Simulation summary

1. La₃Ir₃Ga₂ in P2₁/m, neutral missing La atom (v_{La}) (8-fold site), 32-atom cell, from the pure elements: PBEsol formation energy 3.4 eV